[LDA] tetragonal MgAg2SiS4 (space group I-42m), at p = 4 GPa: lowest optical phonon at the zone centre (negative if imaginary) = 38.03 cm⁻¹, mean electronic relative permittivity = 6.393, long-wavelength refractive index (mean over directions) = 2.529, birefringence (extraordinary less ordinary index) = 0.143
[MACE-MPA-0 (machine-learned potential)] trigonal Ta4NbMoC3 (space group P3m1): lowest optical phonon at the zone centre (negative if imaginary) = 47.20 cm⁻¹
[MACE-MPA-0 (machine-learned potential)] triclinic Au2SnGeAs2 (space group P1): lowest optical phonon at the zone centre (negative if imaginary) = 54.58 cm⁻¹
[r2SCAN] rhombohedral Zn2Mg2SeTe3 (space group R3m), uniaxial ε_[11-20] = +2%, ε⊥ = 0: lowest optical phonon at the zone centre (negative if imaginary) = 33.07 cm⁻¹
[r2SCAN] monoclinic Sc2InAlN4 (space group Pm), uniaxial ε_[010] = +2%, ε⊥ = 0: lowest optical phonon at the zone centre (negative if imaginary) = 122.6 cm⁻¹, mean electronic relative permittivity = 5.932, long-wavelength refractive index (mean over directions) = 2.436
[EAM (force field)] tetragonal Ta4W3 (space group I4/mmm): lowest optical phonon at the zone centre (negative if imaginary) = 70.26 cm⁻¹
[r2SCAN] tetragonal CoRuAu2 (space group I-4m2), at the lattice parameters of RuRhAu2: lowest optical phonon at the zone centre (negative if imaginary) = 95.66 cm⁻¹
[HSE06] C15 NbCo2 (space group Fd-3m), +3% biaxial strain in the (001) plane: lowest optical phonon at the zone centre (negative if imaginary) = -95.72 cm⁻¹
[SevenNet-l3i5 (machine-learned potential)] L12 TiPd3, (001)-plane biaxial strain: +2%, cell clamped out of plane: lowest optical phonon at the zone centre (negative if imaginary) = -54.93 cm⁻¹
[HSE06] MgZrNi2 (space group Fm-3m), +0.75% shear strain between [001] and [110]: lowest optical phonon at the zone centre (negative if imaginary) = 103.6 cm⁻¹
[HSE06] orthorhombic AuAgIn3Sn (space group Pmm2): lowest optical phonon at the zone centre (negative if imaginary) = 48.48 cm⁻¹
[HSE06] orthorhombic Cu5Ga (space group Cmmm), (001)-plane biaxial strain: +2%, cell clamped out of plane: lowest optical phonon at the zone centre (negative if imaginary) = 115.5 cm⁻¹
[MACE-MPA-0 (machine-learned potential)] cubic MgAu3B (space group Pm-3m): lowest optical phonon at the zone centre (negative if imaginary) = -43.97 cm⁻¹
[LDA] tetragonal ScAu2Sn (space group P4/mmm): lowest optical phonon at the zone centre (negative if imaginary) = 62.02 cm⁻¹
[SevenNet-l3i5 (machine-learned potential)] rhombohedral La2B (space group R-3m): lowest optical phonon at the zone centre (negative if imaginary) = 63.14 cm⁻¹
[SevenNet-0 (machine-learned potential)] Ag5In (space group P-62m): lowest optical phonon at the zone centre (negative if imaginary) = 53.83 cm⁻¹
[PET-OMAD-S (machine-learned potential)] orthorhombic AgPS (space group Pnma), (001) biaxial strain, ε = +1.2%: lowest optical phonon at the zone centre (negative if imaginary) = 22.57 cm⁻¹
[r2SCAN] Co3Si (space group P63/mmc), -1.2% uniaxial strain along [0001]: lowest optical phonon at the zone centre (negative if imaginary) = 42.47 cm⁻¹
[PET-OMat-S (machine-learned potential)] tetragonal Ti2FeCoAl8 (space group I4/mmm): lowest optical phonon at the zone centre (negative if imaginary) = 142.9 cm⁻¹
[PBEsol] rhombohedral La2Rh3Ge (space group R-3m), (0001) biaxial strain, ε = -4.5%: lowest optical phonon at the zone centre (negative if imaginary) = 57.24 cm⁻¹
[r2SCAN] TiMo7 (space group P4/mmm): lowest optical phonon at the zone centre (negative if imaginary) = 153.9 cm⁻¹
[r2SCAN] K2CoF2Br2 (space group C2/m): lowest optical phonon at the zone centre (negative if imaginary) = 70.45 cm⁻¹
[r2SCAN+D3(BJ)] NOCl (space group P21/c), at 4 GPa: lowest optical phonon at the zone centre (negative if imaginary) = 57.92 cm⁻¹
[r2SCAN] SrGa4O7 (space group C2/c), +1.5% uniaxial strain along [010], other dimensions held: lowest optical phonon at the zone centre (negative if imaginary) = 76.23 cm⁻¹, mean electronic relative permittivity = 3.109, long-wavelength refractive index (mean over directions) = 1.763